Computed values

Task: estimate the PBEsol result for C14 Laves phase ScTc₂ in P6₃/mmc, No. 194.
Answer: density of states within about 0.4 eV of the Fermi level 0.914 states/eV per atom

Q: What does PBEsol give for a V_Rh⁰ center (site 1 of 4) in tetragonal MnFe₂Rh₉ in P4/mmm, No. 123 (48-atom cell, chemical potentials of the pure elements) (remark: not the ground state)?
A: The formation energy is 2.14 eV.

Task: estimate the r2SCAN result for a V_S⁰ center (2-fold site) in orthorhombic CuSnAsS₄ in Imma, No. 74 (28-atom simulation cell).
Answer: mean outward shift of the defect site's first shell of neighbours 0.537 Å and largest shift of a host atom 0.538 Å

Q: What does HSE06 give for the (101) face of tetragonal Ca₃La₄ in I4/mmm, No. 139 (7.4 Å thick) (remark: doubtful: it includes the strain energy of another functional's geometry)?
A: The surface energy is 0.65 J/m².